{"formula": "Al3Ga5Te2Se2S4", "sg": "P1", "xc": "LDA", "reciprocal of the direction-averaged inverse hole effective mass [m0]": 0.711, "ΔE_mix vs. Pm Al4TeSeS2 and Pm Ga4TeSeS2 [meV atom⁻¹]": -21.67}